Simulation summary

[DFT-r2SCAN] orthorhombic Pb15TiO17 (space group No. 25): shear modulus = 18 GPa, Young's modulus = 46 GPa
[Boltzmann equation in the hybrid HSE06] ScGaO3 (space group P63cm): share of the lattice thermal conductivity that is tunnelling between modes at 300 K by the Boltzmann equation in HSE06 = 7.15 %, ratio of the best direction's lattice thermal conductivity to the worst's at 300 K by the Boltzmann equation in HSE06 = 1.03, lattice thermal conductivity in its worst direction at 300 K by the Boltzmann equation in HSE06 = 11.75 W/(m K), mean width of the phonons, as a share of their frequency, in HSE06 at 300 K = 1.9 %, mean lattice thermal conductivity in HSE06 at 300 K = 11.86 W/(m K)
[DFT-r2SCAN] Ca2VO3 (space group P-3m1), (10-12) surface: surface energy = 0.9 J/m²
[r2SCAN+rVV10] monoclinic Ga3SiCN3 (space group No. 6): shear modulus = 132 GPa, Young's modulus = 328 GPa
[Boltzmann equation in r2SCAN, with Al's mass set to 115] trigonal AlGeO3 (space group No. 162), temperature: 300, mass of: Al, mass: 115.0: mean lattice thermal conductivity at 300 K by the Boltzmann equation in r2SCAN, with one element's mass changed = 37.90 W/(m K), lattice thermal conductivity in its best direction at 300 K by the Boltzmann equation in r2SCAN, with one element's mass changed = 44.15 W/(m K), lattice thermal conductivity in its worst direction at 300 K by the Boltzmann equation in r2SCAN, with one element's mass changed = 25.41 W/(m K), ratio of the best direction's lattice thermal conductivity to the worst's at 300 K by the Boltzmann equation in r2SCAN, with one element's mass changed = 1.74, mean lattice thermal conductivity with one isotope of each element at 300 K by the Boltzmann equation in r2SCAN, with one element's mass changed = 38.34 W/(m K), mean width of the phonons, as a share of their frequency, at 300 K by the Boltzmann equation in r2SCAN, with one element's mass changed = 0.85 %
[DFT-HSE06] tetragonal Rb2AgLuF6 (space group No. 87): theoretical least direct gap = 5.26 eV, theoretical band gap with spin-orbit coupling = 4.95 eV, density = 5.03 g/cm³, energy above competing phases = -1 meV/atom
[DFT-r2SCAN] rhombohedral ScInO3 (space group No. 148), (10-14) surface: surface energy = 1.5 J/m²
[DFT-r2SCAN] trigonal GeSiO4 (space group No. 152): formation energy = -2.4 eV per atom